DFT results

[r2SCAN with semicore states] low-density amorphous structure of InGaZnO4 at 4.75 grams per cubic centimetre, O atom (bonded to 1 In and 2 Ga at 1.83 to 2.15 Å), defect-free, quenched sample 8 (remark: such values missed their lab check; a learned potential made the glass): quadrupole coupling C_Q of ¹⁷O = 4.90 MHz